{"formula": "GaAuSc2", "sg": "P4/mmm, No. 123", "xc": "r²SCAN", "field gradient Vzz (Sc) [×10²¹ V/m²]": -1.37, "field gradient's asymmetry (Sc)": 0.82, "quadrupole coupling size (Sc) [MHz]": 7.27, "highest NQR line (Sc) [MHz]": 1.44, "field gradient Vzz (Ga) [×10²¹ V/m²]": 0.51, "field gradient's asymmetry (Ga)": 0.00}